α-Al2O3 [R-3c], C on O's site next to interstitial Cu, in its lowest form at each charge by HSE06 hybrid DFT (remark: the supercell may bias an open shell's anisotropy; not checked against measurements) => slope of the defect formation energy versus biaxial strain in the (001) plane (tensile positive) for charge state 0 -269 meV/%, strain sensitivity of the defect formation energy under [100] uniaxial tensile stress, signed minimum over orientations (q = 0) -113 meV/%, strain derivative of the defect formation energy for uniaxial stress along [100] (tensile strain positive), charge state 0, maximum over defect orientations -70 meV/%